formula	symmetry	theory	average QTAIM atomic volume of Ba [Å³]	average QTAIM atomic volume of Np [Å³]	average QTAIM atomic volume of N [Å³]
orthorhombic NpBa2N3	Cmme, #67	DFT (r2SCAN)	26.3	21.7	16.9